Simulation summary

Pb2SeTe (P4/mmm, #123) by r2SCAN+SOC (remark: doubtful: it includes the strain energy of another functional's geometry) → E − E(Imma ordering) 13.55 meV per atom